Calculated properties

We ran PBEsol ΔSCF on r²SCAN+rVV10 geometries on a C atom (in C6H15HfO3; bonded to 3 H and C; one of 3 alike) of the adsorbed product of the step O-H* + Hf(OEt)4 → O-Hf(OEt)3* + EtOH on α-cristobalite SiO2(101) with 4.9 single silanols per nm² (coverage 0.61 per nm²) (remark: its lab check passed, but had no case like this; the product may have lower forms) and found that its C 1s XPS peak position on a binding-energy scale zeroed at the adsorbate-free surface's vacuum level and calibrated with one measured line is 289.99 eV.